Simulation summary

HSE06 (relaxed in HSE06) gives N on O's site in amorphous Ga-Zn oxide (Ga:Zn = 5:1) (remark: a learned potential made the glass; not checked against measurements, and a related check on crystals missed) a spread (standard deviation) of the effective U across sites of 0.49 eV. r²SCAN+rVV10 predicts that the band of the C-H stretch of CH2 bonded to C and N (the lower in wavenumber of 2 such; 3 modes per cell) at the reacting site after the step N-H* + Hf(NEtMe)4 → N-Hf(NEtMe)3* + HNEtMe on Si(100)-(2×1) with 0.5 ML NH2 and 0.5 ML H (one of each on every dimer, NH2 all on one side of the row) (1.2 nm² surface cell) (remark: the product may have lower forms) has a lower end of the band's harmonic frequency range of 2890 cm⁻¹, a harmonic wavenumber of the highest mode in the band of 2906 cm⁻¹, a harmonic wavenumber ν̃ probed by a surface-normal electric field of 2901 cm⁻¹ and a harmonic frequency ω as probed by a surface-parallel IR field of 2891 cm⁻¹. r²SCAN+rVV10 predicts that a wurtzite-type Zn0.67Mg0.33O(0001) capacitor with N-terminated ZrN(111) electrodes at zero bias (8 cation layers thick, ordered alloy with minority cations in zigzag chains, rock-salt ZrN strained to match the film, abrupt interfaces, single domain) (remark: not checked against measurements; an electrode reconstructed; a band edge is near the Fermi level in r2SCAN+rVV10, so carriers may spill into the film) has an out-of-plane electric field in the film (negative when opposite to the polarization) of -3.5 MV/cm. HSE06 on r²SCAN+rVV10 geometries predicts that polar orthorhombic (Pca21) HfO2 with Ce on 12.5% of the cation sites ((111) film at +2% biaxial strain, one quasi-random Hf28Ce4O64 cell, lowest unconstrained path found for polarization reversal in 32 formula units) (remark: not checked against measurements) has a switching barrier Eb of 38.8 meV per formula unit. rev-vdW-DF2//r²SCAN+rVV10 predicts that a neutral Te atom on Si's site in biaxially strained (−3.0%) clean Si(001)-(2×1) (2.22 nm² supercell) (remark: r2SCAN+rVV10 missed its lab check; may include the trapping of the dopant's carrier) has an E_seg(9→2), negative = favourable of -1.22 eV, an E_seg, 9th → 3rd layer, between dimer rows (negative if favorable) of -0.50 eV, an E(layer 4, between dimer rows) − E(layer 9) of -0.49 eV and a segregation energy from the ninth to the sixth atomic layer, negative if favourable of -0.18 eV. DFT-r2SCAN predicts that an O atom (bonded to 1 In, 1 Ga and 1 Zn; 2.69 Å from the defect) at an O vacancy (charge +2; the missing O was bonded to 3 In; nearest metals In at 2.1 Å, In at 2.2 Å, In at 2.4 Å, Ga at 3.2 Å and In at 3.3 Å) in amorphous InGaZnO4 (remark: such values missed their lab check; a learned potential made the glass) has a ¹⁷O NMR quadrupolar coupling parameter C_Q of 4.48 MHz and an EFG asymmetry parameter η of 0.47. r²SCAN+rVV10 gives one He atom in vitreous Na2Si2O5 (most stable site in a single supercell, center 2.31 Å from the nearest unperturbed host atom, shortest guest–host distance d(He–Na) = 2.35 Å, static) (remark: a learned potential made the glass) a Bader effective charge of helium of -0.02 e, a largest shift in position of a host atom of 0.06 Å and a deformation energy of the glass of 0.01 eV. r²SCAN+rVV10 predicts that rock salt Al0.75Sc0.25N with Mg on 4.17% of the cation sites and Hf on 4.17% of the cation sites (stress-free, one quasi-random Al32Sc12Hf2Mg2N48 cell) has a cell volume divided by the number of cation sites of 18.63 Å³. PBEsol on r²SCAN geometries gives the point defect Rh_Al in titanium aluminum nitride (Ti2AlN) (P63/mmc) (remark: not checked against measurements) a heat of solution of rhodium (references: bulk Rh and bulk Al) of 0.00 eV. rev-vdW-DF2//r²SCAN+rVV10 predicts that the reaction 1/2 Br2(g) → Br(surface) on initially bare InP(110), after adsorbing 5.4 Br per nm² (1.47 nm² cell) (remark: r2SCAN+rVV10 missed its lab check on metals; a rebuilt layer, which a real surface needn't reach) has a coverage-averaged reaction energy, 0 → this coverage of -1.58 eV and an average reaction energy from 4.1 per nm² to this coverage of -1.42 eV. DFT-HSE06 gives a vacancy on an O site with H incorporated, near the interface of Al2O3 on In0.5Ga0.5As(001) with As termination (in amorphous Al2O3, 1.0 Å from interface 1, where the upper (001) face of In0.5Ga0.5As, terminated by As, meets Al2O3) (remark: one site in one model; a metastable level; this method missed its lab check) a thermodynamic charge-state transition energy (0/-1) from the valence band top of In0.5Ga0.5As of 0.03 eV. PBE0-D3(BJ)/SMD//B3LYP-D4 gives H3PO4 + Si(OH)3(OGeF3) → P(O)(OH)2(OGeF3) + Si(OH)4 (in water) (undissociated species, c = 1 mol/L, pure H2O as implicit solvent only) (remark: checked against only a few measurements) a ΔG of reaction (25 °C) of 16.4 kJ/mol. DFT-HSE06 gives the point defect Co_Al in ordered AlSb0.5As0.5 (P-4m2) (alloy with an ordered atomic arrangement) a Co–As nearest-neighbour bond length for charge 0 of 2.44 Å, an off-center displacement of Co (charge state 0) of 0.09 Å, a Co–As nearest-neighbour bond length for charge -1 of 2.46 Å and an off-center displacement of Co (charge state -1) of 0.05 Å. DFT-PBEsol predicts that the Ruddlesden-Popper phase Sr5Zr4O13 (orthorhombic Cmc2_1, stress-free, axes of the undistorted Ruddlesden-Popper cell, a ≤ b) (remark: the same calculation in r2SCAN+rVV10 missed its lab check; the cell is polar, so this may be a frozen ferroelectric's response) has an ω_soft (E ∥ a) of 138 cm⁻¹, a soft-mode frequency along the b axis of 138 cm⁻¹, a soft-mode wavenumber along c of 125 cm⁻¹, a soft-mode fraction of the ionic dielectric tensor component ε_ion,aa of 0.16, a fractional soft-mode contribution to ε_ion along b of 0.16 and a Δε_soft/ε_ion along c of 0.12. r²SCAN+rVV10 predicts that the band of the bend of OH bonded to Al (mixed with the Al-O stretch of OH bonded to Al; the higher in wavenumber of 2 such; 2 modes per cell) on OH-terminated amorphous Al2O3 (7.2 OH nm⁻²) (1.1 nm² surface cell) (remark: one small patch, and a learned potential made the glass) has a fraction of the band's vibrational character from the assigned motion of 43 %. DFT-r2SCAN gives wurtzite-type GaN containing 4.17 at.% substitutional arsenic on an anion basis (no applied stress or strain, Ga48N46As2 cell, mono-domain) (remark: not checked against measurements) a piezoelectric coefficient e33 of 0.73 C/m², a piezoelectric coefficient e31 of -0.36 C/m², a piezoelectric coefficient e15 of -0.25 C/m² and a clamped-film piezoelectric coefficient e31,f of -0.53 C/m². DFT-r2SCAN gives interstitial B near the interface of amorphous Al2O3 on amorphous InGa3Zn2O8 (1.4 Å into the amorphous InGa3Zn2O8 from interface 2, bonded to 4 O at charge +3, bonded to 1 Ga + 2 O at charge +1, Fermi level at the VBM of amorphous InGa3Zn2O8, against α-rhombohedral B) (remark: one site in one model; includes a wider rearrangement of the stack; the defect moves or rebonds away from this site; not checked against measurements) a formation energy of the defect with charge q = +1 of -2.78 eV. r²SCAN+rVV10//rev-vdW-DF2 gives the reaction CHCCCHO* + O* → CHCCCO* + OH* on the Ir(100) surface (remark: not checked against measurements) a reaction energy relative to isolated adsorbed species, without coadsorbate interactions of -0.12 eV. HSE06 on r²SCAN geometries gives an O atom (bonded to 2 In and 1 Ga; 2.84 Å from the defect) at an O vacancy (charge 0; the missing O was bonded to 3 In and 1 Zn; nearest metals Zn at 1.5 Å, In at 2.1 Å, In at 2.1 Å, In at 2.6 Å and In at 3.5 Å) in amorphous phase of In-Ga-Zn-O with 2:1:1 cation stoichiometry (remark: such values missed their lab check; a learned potential made the glass; it may ionize in a larger cell) a ¹⁷O NMR quadrupolar coupling parameter C_Q of 4.96 MHz. binary-encounter-Bethe (BEB) theory on Hartree-Fock orbitals with an ωB97M-V threshold predicts that gaseous CuCl(NH2) (name: amidochlorocopper) (remark: not checked against measurements; its ionization threshold is unsure) has a total ionization cross section at an incident electron energy of 10 eV of 0.0357 Å². RPBE on rescaled r²SCAN geometries gives one additional B atom incorporated in an amorphous WN matrix (ensemble average over cells, no zero-point contribution) (remark: not checked against measurements; a most stable site has a host atom moved to another place, and a lower one may have been missed; a learned potential made the glass) a solution energy per solute atom at the energetically preferred site, with respect to α-rhombohedral boron of -1.01 eV. HSEsol gives the V_Ga–S_As center in CuAu-I ordered In0.5Ga0.5As (ordered alloy, lowest-energy configuration for each charge state) (remark: not checked against measurements) a (-/2-) thermodynamic transition level above the valence band edge of 0.32 eV, a pressure coefficient of ε(-1/-2) − EV of -4 meV/GPa and a pressure coefficient of EC − ε(-1/-2) of 100 meV/GPa. PBEsol ΔSCF on r²SCAN+rVV10 geometries predicts that an N atom (in H3N2; bonded to H and N, and to Ga of the surface; accepting an H bond from O) of the adsorbed product of the step OH* + N2H4 → NHNH2* + H2O on hydroxylated β-Ga2O3(010), with 5.8 terminal OH and 5.8 bridging OH per nm² (coverage 0.73 per nm²) (remark: its lab check passed, but had no case like this; the product may have lower forms) has a N 1s BE (vs. E_vac of the adsorbate-free surface, one-point calibration to experiment) of 403.76 eV. r²SCAN ΔSCF on r²SCAN+rVV10 geometries predicts that a Mo atom (bonded to 4 N, and to Ru of the surface) of intact adsorbed Mo(NtBu)2(NMe2)2 on uncovered (0001) face of ruthenium (0.63 nm⁻² coverage) (remark: its lab check passed, but had no case like this; partly dissociated, with a bond stretched by over 18%; its calibration, in a metal, may not carry over; less sure for a transition metal in a compound) has a Mo 3d5/2 BE (vs. EF, one-point calibration to experiment) of 228.80 eV. DFT-r2SCAN predicts that an O atom (bonded to 3 In and 1 Zn; 3.23 Å from the defect) at an O vacancy with one H 4.4 Å away (charge -1; as H on metal; the missing O was bonded to 3 In; the metals nearest to the vacant site are In at 1.5 Å, In at 2.2 Å, Ga at 2.5 Å, In at 2.7 Å and In at 3.5 Å) in amorphous phase of In-Ga-Zn-O with 3:1:2 cation stoichiometry (remark: not checked against measurements; a learned potential made the glass; it may ionize in a larger cell; metals trap two of the electrons, and in HSE06 such forms are almost never as stable as charge +1; includes a lasting rearrangement of the glass; without the cell's charged background, about 0.2 eV higher per unit of positive charge; with the core hole its sign may differ) has an initial-state contribution to the O 1s binding energy shift from the average over O atoms in the defect-free film of 0.09 eV and an initial-state ΔBE(O 1s) vs. the same atom without the defect of 0.32 eV. one-shot HSE06 on r²SCAN+rVV10 orbitals and geometries gives a free-standing (-111) film of 5 cation layers cut from monoclinic (P21/c) ZrO2 (with 4 × (O replaced by NH) on each face per 44 Å² cell) (remark: not checked against measurements; sensitive to the arrangement of H; the k-mesh can miss a band edge) an electron affinity from the bulk CBM, averaged over both surfaces of 0.46 eV. LC-ωPBE-D3(BJ)/SMD//B3LYP-D4 gives the aqueous cleavage of the Ge-Ge bond of Ge(OGeH3)3-GeH3 (a cluster model of germanium under its native oxide) by HF2⁻ (associative attack at 1 molar etchant, with 3 more water molecules included explicitly) (remark: this method missed its lab check; the change with temperature is unreliable; rough, as its top isn't a saddle; ωB97M-V's barriers for Ge and SiGe are far above those from measured etch rates) a log10(k_Eyring/s⁻¹) per bond at 80 °C with 1 mol/L etchant of -12.5. harmonic transition-state theory on optB88-vdW//rev-vdW-DF2 predicts that the decomposition of adsorbed Rh(Me-amd)(CO)2 into Rh(CH3NC(CH3)NCH2)(CO)2* plus H* on rhodium ((111) facet) preloaded with 10.2 O per square nanometre (1.57 nm² cell, Me-amd: N,N'-dimethylacetamidinate) (remark: the same calculation in rev-vdW-DF2 missed its lab check on clean surfaces' barriers; any barrier to entering the layer is left out; may be too fast, as any rise to the separated fragments isn't counted) has a decadic logarithm of the reactive sticking coefficient at 300 °C in the absence of blocking by the layer of 0.0. DFT-r2SCAN predicts that an In atom (bonded to 6 O at 2.13 to 2.29 Å) in amorphous oxide of In and Zn in the atomic ratio 1:5 (quenched, defect-free, sample ID 5) (remark: such values missed their lab check, which had only other elements; a learned potential made the glass) has a ¹¹⁵In NMR quadrupolar coupling parameter C_Q of 165 MHz and an EFG asymmetry parameter η of 0.41. transition-state theory on r²SCAN+rVV10 gives a single Mg adatom at an A step (with a square microfacet) of Zn(0001) (remark: this method missed its lab check on barriers; only a scale, as the barrier is under 3 kT) a hopping rate per path along the step edge, at its foot, at 250 °C of 3.3e+11 s⁻¹ and a hopping rate per path along the step edge, at its foot, at 400 °C of 5.5e+11 s⁻¹. rev-vdW-DF2 gives Al(dmap)(CH3) adsorbed on Al-terminated NiAl(100) (dmap: 1-dimethylamino-2-propoxide) (remark: this method missed its lab check; some starts fell apart, so it may be short-lived) a ΔE_form, energy zero set by solid Al and CH4, H2O, NH3 and H2 gases of 1.80 eV. ωB97M-V/C-PCM//B3LYP-D4 predicts that H2O2 + Ge(GeH3)(OGeH3)3 → H2O + Ge(OGeH3)4 (in water) (undissociated species, c = 1 mol/L, pure H2O as implicit solvent only) (remark: checked against only a few measurements) has a ΔG of reaction (25 °C) of -366.8 kJ/mol.